Compound  Space group  Theory  Result
CaMgPt2Al  I-4m2  r2SCAN+SOC  density of states N(E) averaged over approximately EF ± 0.2 eV 0.370 states/eV per atom
ZrAgZn2  Fm-3m  HSE06  density of states N(E) averaged over approximately EF ± 0.2 eV 0.362 states/eV per atom; avg. Fermi velocity vF 6.570 10⁵ m/s